Calculated properties

PBEsol gives Fe3RuSi4 [No. 146] ((0001) in-plane biaxial strain of -1%) an energy relative to the unstrained cell of 3.455 meV/atom and a mean in-plane stress, positive in tension of -4.875 GPa.